First-principles data

1. amorphous Si3N4 with 4.3 NH2 and 4.3 NH per nm², reaction N-H* + Hf(NMe2)4 → N-Hf(NMe2)3* + HNMe2 (Hf(NMe2)4 = tetrakis(dimethylamido)hafnium) at a full inhibitor layer of acetylacetone (enol) (bound by Hacac + NH2* → C5H7O2* + NH3; 3.4 per nm²), less one molecule per cell,, 1.16 nm² cell, gas at 10 Pa: transition-state theory on rev-vdW-DF2//r2SCAN+rVV10 (remark: not checked against measurements; its edge-sharing tetrahedra may be unusually reactive; one patch of a glass that a learned potential made; the slab has a lower form; with estimated vibrations) Arrhenius activation energy of the reaction from the adsorbed state (250 °C) 2.33 eV, log10 of the rate constant of the reaction from the adsorbed state in s⁻¹ (250 °C) -9.3, log10 of the reverse rate constant in s⁻¹ (250 °C) 10.0, log10 of the reaction probability per collision (250 °C) -24.8
2. amorphous HfO2 with 6.7 OH per nm², reaction O-H* + HfCp2Me2 → O-Hf(C5H5)2Me* + CH4 (HfCp2Me2 = bis(cyclopentadienyl)dimethylhafnium) at a full inhibitor layer of butanethiol (bound by BuSH + OH* → C4H9S* + H2O; 3.3 per nm²), less one molecule per cell,, 1.19 nm² cell, gas at 10 Pa: transition-state theory on HSE06-D3(BJ)//r2SCAN+rVV10 (remark: not checked against measurements; from a constrained structure, not a true saddle; one patch of a glass that a learned potential made; the top may be a constrained point on the way into the layer; with estimated vibrations) Arrhenius activation energy of the reaction from the adsorbed state (250 °C) 0.41 eV, log10 of the rate constant of the reaction from the adsorbed state in s⁻¹ (250 °C) 7.4, log10 of the reverse rate constant in s⁻¹ (250 °C) -11.0, log10 of the reaction probability per collision (250 °C) -2.7
3. methylated a-SiO2 representing SiOCH, with surface densities of 2.8 nm⁻² for Si-CH3 and 1.4 nm⁻² for OH, reaction O-H* + Hf(OiPr)4 → O-Hf(OiPr)3* + iPrOH (Hf(OiPr)4 = tetraisopropoxohafnium), 1.45 nm² slab cell, gas phase at 10 Pa: transition-state theory on r2SCAN+rVV10 (remark: this method missed its lab check on sticking probabilities; one patch of a glass that a learned potential made; the slab may have a lower form) Arrhenius activation energy of the reaction from the adsorbed state (250 °C) 0.12 eV, log10 of the prefactor of the reaction from the adsorbed state in s⁻¹ (250 °C) 13.1, log10 of the rate constant of the reaction from the adsorbed state in s⁻¹ (250 °C) 11.9, log10 of the reverse rate constant in s⁻¹ (250 °C) 7.4, log10 of the reaction probability per collision (250 °C) 0.0
4. bare Ru(0001), reaction Hf(MeCp)2Me(OMe) → C14H19HfO* + H* (by C-H scission; Hf(MeCp)2Me(OMe) = methoxo(methyl)bis(methylcyclopentadienyl)hafnium) at a full inhibitor layer of butylphosphonic acid (bound by BuPO3H2 → PC4H10O3* + ½ H2; 5.7 per nm²), less one molecule per cell,, 1.57 nm² cell, gas at 10 Pa: transition-state theory on rev-vdW-DF2//r2SCAN+rVV10 (remark: not checked against measurements; a higher saddle may lie on the way; an unconfirmed saddle; the reference layer relaxed to a lower form; with estimated vibrations) Arrhenius activation energy of the reaction from the adsorbed state (250 °C) 3.09 eV, log10 of the rate constant of the reaction from the adsorbed state in s⁻¹ (250 °C) -19.2, log10 of the reaction probability per collision (250 °C) -32.1
5. Cu2O(100) surface bearing 5.6 bridging OH groups per nm², representing the native oxide of copper, reaction O-H* + Mo(cht)(CO)3 → O-Mo(CO)3(cht·H)* (Mo(cht)(CO)3 = tricarbonyl(cycloheptatriene)molybdenum), 1.43 nm² slab cell, gas phase at 10 Pa: transition-state theory on r2SCAN+rVV10 (remark: this method missed its lab check on sticking probabilities; a higher saddle may lie on the way; with estimated vibrations) Arrhenius activation energy of the reaction from the adsorbed state (250 °C) 0.52 eV, log10 of the prefactor of the reaction from the adsorbed state in s⁻¹ (250 °C) 11.8, log10 of the rate constant of the reaction from the adsorbed state in s⁻¹ (250 °C) 6.8, log10 of the reverse rate constant in s⁻¹ (250 °C) 9.2, log10 of the forward rate per site in s⁻¹, ignoring the reverse reaction (250 °C) 1.3
6. bare TiN(100), reaction [C4H9S]* + RuO4 → [C4H9S]ORuO3* at a full inhibitor layer of butanethiol (bound by BuSH → C4H9S* + ½ H2; 5.6 per nm²), 1.78 nm² cell, gas at 10 Pa: transition-state theory on r2SCAN+rVV10 (remark: not checked against measurements; from a constrained structure, not a true saddle; the reference layer relaxed to a lower form; the top may be a constrained point on the way into the layer; with estimated vibrations) Arrhenius activation energy of the reaction from the adsorbed state (250 °C) 1.18 eV, log10 of the prefactor of the reaction from the adsorbed state in s⁻¹ (250 °C) 12.1, log10 of the rate constant of the reaction from the adsorbed state in s⁻¹ (250 °C) 0.6, log10 of the reaction probability per collision (250 °C) -10.0
7. amorphous MoO3 with 4.1 OH per nm² (a model of molybdenum's native oxide), reaction O-H* + MoCl5 → O-MoCl4* + HCl at a full inhibitor layer of aniline (bound by aniline + OH* → C6H6N* + H2O; 2.7 per nm²), 1.46 nm² cell, gas at 10 Pa: transition-state theory on HSE06-D3(BJ)//r2SCAN+rVV10 (remark: not checked against measurements; a higher saddle may lie on the way; a structure isn't fully relaxed; from a constrained structure, not a true saddle; one patch of a glass that a learned potential made; with estimated vibrations) Arrhenius activation energy of the reaction from the adsorbed state (400 °C) 0.73 eV, log10 of the rate constant of the reaction from the adsorbed state in s⁻¹ (400 °C) 7.7, log10 of the reverse rate constant in s⁻¹ (400 °C) 9.7, log10 of the reaction probability per collision (400 °C) -1.4
8. amorphous Al2O3 surface bearing 7.2 OH groups per nm², reaction C5H7O2* + H2 → Hacac + H* at a full inhibitor layer of acetylacetone (enol) (bound by Hacac + OH* → C5H7O2* + H2O; 3.6 per nm²), 1.11 nm² slab cell, gas phase at 10 Pa: transition-state theory on r2SCAN+rVV10 (remark: this method missed its lab check on layers' densities and losses; one patch of a glass that a learned potential made; the slab has a lower form) Arrhenius activation energy of the reaction from the adsorbed state (250 °C) 1.83 eV, log10 of the prefactor of the reaction from the adsorbed state in s⁻¹ (250 °C) 11.2, log10 of the rate constant of the reaction from the adsorbed state in s⁻¹ (250 °C) -6.4, log10 of the reverse rate constant in s⁻¹ (250 °C) 12.5, log10 of the reaction probability per collision (250 °C) -19.6
9. hydroxylated m-ZrO2(-111) with 4.5 bridging OH/nm², reaction O-H* + MoO2Cl2 → O-MoO2Cl* + HCl at a full inhibitor layer of acetic acid (bound by AcOH + OH* → C2H3O2* + H2O; 4.5 per nm²), less one molecule per cell,, 1.33 nm² slab cell, gas phase at 10 Pa: transition-state theory on HSE06-D3(BJ)//r2SCAN+rVV10 (remark: not checked against measurements; with estimated vibrations) Arrhenius activation energy of the reaction from the adsorbed state (400 °C) 1.22 eV, log10 of the rate constant of the reaction from the adsorbed state in s⁻¹ (400 °C) 4.1, log10 of the reaction probability per collision (400 °C) 0.0
10. amorphous TiO2 with 4.1 OH per nm², reaction O-H* + MoCl5 → O-MoCl4* + HCl, 1.46 nm² cell, gas at 10 Pa: transition-state theory on r2SCAN+rVV10 (remark: this method missed its lab check on sticking probabilities; includes a surface proton's move; one patch of a glass that a learned potential made; with estimated vibrations) Arrhenius activation energy of the reaction from the adsorbed state (250 °C) 0.54 eV, log10 of the prefactor of the reaction from the adsorbed state in s⁻¹ (250 °C) 12.7, log10 of the rate constant of the reaction from the adsorbed state in s⁻¹ (250 °C) 7.5
11. bare W(110), reaction HfCp(OMe)3 → HfC8H12O3* + H* + H* (in which further bonds part too; HfCp(OMe)3 = (cyclopentadienyl)trimethoxohafnium), 1.13 nm² cell, gas at 10 Pa: transition-state theory on rev-vdW-DF2//r2SCAN+rVV10 (remark: this method missed its lab check on sticking probabilities; with estimated vibrations) Arrhenius activation energy of the reaction from the adsorbed state (250 °C) 0.35 eV, log10 of the rate constant of the reaction from the adsorbed state in s⁻¹ (250 °C) 8.5, log10 of the reaction probability per collision (250 °C) 0.0
12. clean Mo(110), reaction Mo(PhEt)2 → C16H19Mo* + H* (by C-H scission; Mo(PhEt)2 = bis(ethylbenzene)molybdenum) at a full inhibitor layer of butanethiol (bound by BuSH → C4H9S* + ½ H2; 5.9 per nm²), less one molecule per cell,, 1.54 nm² slab cell, gas phase at 10 Pa: transition-state theory on optB88-vdW//r2SCAN+rVV10 (remark: not checked against measurements; an unconfirmed saddle; with estimated vibrations) Arrhenius activation energy of the reaction from the adsorbed state (250 °C) 1.60 eV, log10 of the rate constant of the reaction from the adsorbed state in s⁻¹ (250 °C) -2.9, log10 of the reverse rate constant in s⁻¹ (250 °C) 6.5
13. amorphous Ta2O5 surface bearing 4.7 OH groups per nm², reaction O-H* + MoCl5 → O-MoCl4* + HCl, 1.27 nm² slab cell, gas phase at 10 Pa: transition-state theory on r2SCAN+rVV10 (remark: this method missed its lab check on sticking probabilities; a higher saddle may lie on the way; includes a surface proton's move; one patch of a glass that a learned potential made; other bonds change too; the slab has a lower form; with estimated vibrations) Arrhenius activation energy of the reaction from the adsorbed state (250 °C) 0.42 eV, log10 of the prefactor of the reaction from the adsorbed state in s⁻¹ (250 °C) 14.0, log10 of the rate constant of the reaction from the adsorbed state in s⁻¹ (250 °C) 10.0
14. Si(100)-2×1:Cl, with a single Cl on every dimer atom, reaction Cl* + Ge2H6 → H* + GeH2(GeH3)Cl, 1.18 nm² slab cell, gas phase at 10 Pa: transition-state theory on rev-vdW-DF2//r2SCAN+rVV10 (remark: this method missed its lab check on sticking probabilities) Arrhenius activation energy of the reaction from the adsorbed state (250 °C) 1.39 eV, log10 of the rate constant of the reaction from the adsorbed state in s⁻¹ (250 °C) -2.0, log10 of the reverse rate constant in s⁻¹ (250 °C) 2.8, log10 of the reaction probability per collision (250 °C) -16.2
15. a-Si2N2O (NH2: 1.7 nm⁻², OH: 3.4 nm⁻², NH: 3.4 nm⁻²), reaction O-H* + HfCp(NMe2)3 → O-Hf(C5H5)(NMe2)2* + HNMe2 (HfCp(NMe2)3 = (cyclopentadienyl)tris(dimethylamido)hafnium), 1.18 nm² slab cell, gas phase at 10 Pa: transition-state theory on ωB97M-V//r2SCAN+rVV10 (remark: r2SCAN+rVV10 missed its lab check on sticking probabilities; its edge-sharing tetrahedra may be unusually reactive; one patch of a glass that a learned potential made; the slab has a lower form) Arrhenius activation energy of the reaction from the adsorbed state (250 °C) 0.09 eV, log10 of the rate constant of the reaction from the adsorbed state in s⁻¹ (250 °C) 11.7, log10 of the reverse rate constant in s⁻¹ (250 °C) 4.8, log10 of the reaction probability per collision (250 °C) 0.0
16. bare WC(0001), ending in W, reaction Ru(EtCp)2 → C14H17Ru* + H* (by C-H scission; Ru(EtCp)2 = bis(ethylcyclopentadienyl)ruthenium) at a full inhibitor layer of aniline (bound by aniline → C6H6N* + ½ H2; 3.4 per nm²), less one molecule per cell,, 0.88 nm² slab cell, gas phase at 10 Pa: transition-state theory on optB88-vdW//r2SCAN+rVV10 (remark: not checked against measurements; crowded by its periodic images; with estimated vibrations) Arrhenius activation energy of the reaction from the adsorbed state (250 °C) 0.44 eV, log10 of the rate constant of the reaction from the adsorbed state in s⁻¹ (250 °C) 9.1